Calculated properties

When fluorite-type CoSi2 (No. 225) is calculated with r2SCAN meta-GGA, the DOS within ~0.2 eV of E_F is 0.323 states/eV per atom and the mean Fermi speed is 7.948 10⁵ m/s.